Computed values

Compound & Symmetry & expt. & Theory & Enthalpy of formation [eV atom⁻¹] \\
\hline
rucklidgeite (PbBi2Te4) & R-3m & formation enthalpy -168.5 kJ/mol, or -0.2495 eV/atom (298 K) & rev-vdW-DF2 & -0.3 \\
NbSeI & R3m & - & r²SCAN+D4 & -0.9 \\